formula & symmetry & case & method & result \\
\hline
BaCoOS & Cmcm, #63 & Co 2p3/2 core level & DFT-HSE06 & core-electron binding energy (CEBE) measured from the VB top 776.98 eV \\
alpha′-gallium sesquisulfide & Cc, #9 & Ga 2p core level, reference: gallium, in space group 64 & DFT-r2SCAN & core-electron binding energy (CEBE) measured from the VB top 1117.02 eV; core-level shift 0.62 eV; core-level binding energy shift due to initial-state effects -0.54 eV; core-level shift due to final-state effects 1.16 eV \\
CaCu2O3 & Pmmn & O 1s core level & DFT-HSE06 & core-electron binding energy (CEBE) measured from the VB top 527.07 eV \\
cristobalite-like germanium(IV) selenide & I$\bar{4}$2d, #122 & Se 3d5/2 core level & DFT-HSE06 & core-electron binding energy (CEBE) measured from the VB top 52.71 eV \\